According to transition-state theory on optB88-vdW//r²SCAN+rVV10 (no better than guessing on published processes), the initial uptake of GeCl4 with no inhibitor on bare Si0.5Ge0.5(100), with buckled dimers (p(2×2)) versus amorphous SiO2 with 4.1 OH per nm² (partial pressure of the precursor: 10 Pa) (remark: r2SCAN+rVV10 missed its lab check on sticking probabilities; first steps on ideal surfaces, not a film's selectivity; one patch of a glass that a learned potential made; the reference surface relaxed to a lower form; the slab has a lower form; this approach missed its lab check on selectivity; uptake on SiO2 may be too high) has a log10 of the uptake rate on bare SiGe over that on SiO2 (400 °C) of 5.6, a log10 of the uptake rate on bare SiGe over that on SiO2 (500 °C) of 5.0 and a log10 of the uptake rate on bare SiGe over that on SiO2 (600 °C) of 4.6.